First-principles data

When Mo₂Pb₂Se₁₀V in P3̄m1 is calculated with OFR2, the electronic density of states near the Fermi level (within about 0.4 eV) is 0.755 states/eV per atom, the spin polarisation of the electronic states near the Fermi level is 18.09 % and the maximum local spin moment is 1.401 μB.
When Mo₂ReSe₈W in Imm2 is calculated with rev-vdW-DF2, the electronic density of states near the Fermi level (within about 0.4 eV) is 0.225 states/eV per atom.